DFT results

Compound	Symmetry	Method	Result
Ba₃Li₄Sb₄	Immm, orthorhombic	r2SCAN+rVV10	imaginary dielectric function ε2 (interband only) at 3 eV 14; imaginary dielectric function ε2 (interband only) at 5 eV 7.9
Sc2AuS	Cmcm	r2SCAN	imaginary dielectric function ε2 (interband only) at 3 eV 6.0; imaginary dielectric function ε2 (interband only) at 5 eV 6.0
ZnPtMg₂	Pmmn, orthorhombic	r2SCAN	imaginary dielectric function ε2 (interband only) at 3 eV 5.5; imaginary dielectric function ε2 (interband only) at 5 eV 4.3
Ag₃SrAs₂	C2/m, monoclinic	r2SCAN	imaginary dielectric function ε2 (interband only) at 3 eV 14; imaginary dielectric function ε2 (interband only) at 5 eV 7.7
Ga₃Cu₄MgY₂	P4̄m2, tetragonal	r2SCAN	imaginary dielectric function ε2 (interband only) at 3 eV 9.2; imaginary dielectric function ε2 (interband only) at 5 eV 7.2
Sr4Pd2Al3	C2/m	r2SCAN	imaginary dielectric function ε2 (interband only) at 0.5 eV 71; imaginary dielectric function ε2 (interband only) at 0.75 eV 45; imaginary dielectric function ε2 (interband only) at 1 eV 29; imaginary dielectric function ε2 (interband only) at 1.25 eV 20; imaginary dielectric function ε2 (interband only) at 1.5 eV 18; imaginary dielectric function ε2 (interband only) at 2 eV 8.8
InHgF	P4/nmm, tetragonal	r2SCAN	imaginary dielectric function ε2 (interband only) at 0.5 eV 0.00; imaginary dielectric function ε2 (interband only) at 0.75 eV 0.00; imaginary dielectric function ε2 (interband only) at 1 eV 0.01; imaginary dielectric function ε2 (interband only) at 1.25 eV 0.58; imaginary dielectric function ε2 (interband only) at 1.5 eV 2.0; imaginary dielectric function ε2 (interband only) at 2 eV 16
Au₂MnZr₆	P6̄2m, hexagonal	r2SCAN	imaginary dielectric function ε2 (interband only) at 3 eV 15; imaginary dielectric function ε2 (interband only) at 5 eV 8.0